| formula | symmetry | method | calculated E_LUMO − E_HOMO [eV] |
|---|---|---|---|
| ordered In0.25Ga0.75Sb | P-43m | PBE+D2 | 0.000 |